Calculated properties

| compound | symmetry | case | functional | remark | formation energy [eV/atom] | experimental value |
|---|---|---|---|---|---|---|
| Ca₃Ag₂Zn | Cmmm | - | HSE06 | doubtful: it includes the strain energy of another functional's geometry | -0.2 | - |
| SrGa₄O₇ | C2/c | - | PBEsol | - | -2.2 | - |
| Cs₄Sn₂Br₃ClI₄ | C2/m | - | HSE06 | - | -1.4 | - |
| WMoS₄ | Pc | two-dimensional structure, number of layers: 1 | LDA | doubtful: it includes the strain energy of another functional's geometry | -1.0 | - |
| Nb₂RuSi₂ | P4/mbm | - | mBEEF | doubtful: it includes the strain energy of another functional's geometry | -0.6 | - |
| Fe₄NiPt₅Cu₂ | I4/mmm | - | GAM | doubtful: it includes the strain energy of another functional's geometry | -0.2 | - |
| Ti₇C₂N₅ | C2/m | - | r2SCAN | - | -1.7 | - |
| Cs₂CaCl₂IBr | Cmcm | - | revTPSS | doubtful: it includes the strain energy of another functional's geometry | -2.1 | - |
| Ta₆VC₇ | R-3m | - | r2SCAN | - | -0.7 | - |
| Nb₁₂Mo₃W | I4/mmm | - | SevenNet-l3i5 (machine-learned potential) | - | -0.1 | - |
| La₃LuCr₄C₂Si₄ | Amm2 | - | PBEsol | - | -0.5 | - |
| ErCo₂Ge₂ | I4/mmm | - | MACE-MPA-0 (machine-learned potential) | - | -0.6 | - |
| Co₂Ni₃Cu₂ | Cm | - | PBEsol | - | 0.0 | - |
| CdZnS₂ | Pna2₁ | - | HSE06 | - | -0.9 | - |
| Y₂CoIn | Cmcm | - | PBEsol | - | -0.3 | - |
| silicon diselenide (SiSe₂) | P2₁/c | - | LDA | doubtful: it includes the strain energy of another functional's geometry | -0.4 | SiSe2 (phase not stated): formation enthalpy = -177.6 kJ/mol (single crystal, 298.15 K, fluorine combustion calorimetry) |
| Sn3PtS8 | P2/m | sheet, 1 layer | r²SCAN+D3(BJ) | - | -0.5 | - |
| K₂PbSeTe | P2₁/m | - | PBEsol | - | -0.8 | - |
| Rb3Tl2AgO2S | P-4m2 | - | MS0 | - | -0.7 | - |
| NiAu2 | C2/m | - | MACE-MPA-0 (machine-learned potential) | - | 0.1 | - |
| ScRhCuSi₂ | I-4m2 | - | PET-OMAD-S (machine-learned potential) | - | -0.8 | - |
| SrMg₄O₅ | C2/m | - | r2SCAN | - | -2.9 | - |
| tetragonal thallium monosulfide | I4/mcm | - | MACE-MPA-0 (machine-learned potential) | - | -0.2 | formation enthalpy = -52.72 kJ/mol (298 K) |
| PtGeS | Pca2₁ | - | HSE06 | doubtful: it includes the strain energy of another functional's geometry | -0.7 | - |
| CaNi₄Ge₆ | I-42m | - | r2SCAN | - | -0.3 | - |
| germanium diselenide (GeSe₂) | Fdd2 | - | PBEsol | - | -0.2 | GeSe2 (phase not stated): formation enthalpy = -93.2 kJ/mol (single crystal, 298.15 K, mean of two discrepant calorimetric methods, uncertainty 12 kJ/mol, fluorine combustion) |
| InSnCrF₆ | P3 | two-dimensional structure, number of layers: 1 | vdW-DF | - | -2.4 | - |
| Ti5RhPd4 | P4/mmm | - | PBEsol | - | -0.6 | - |
| Sr₂SO₅ | C2 | - | LDA | doubtful: it includes the strain energy of another functional's geometry | -1.9 | - |
| Ru4IrNiAl4 | P4mm | - | r²SCAN-L | doubtful: it includes the strain energy of another functional's geometry | -0.5 | - |
| Ta₆FeIr | Pm-3 | - | r²SCAN+rVV10 | - | -0.2 | - |
| Y8Ni4Al3Ga | I4/mmm | - | PBEsol | - | -0.4 | - |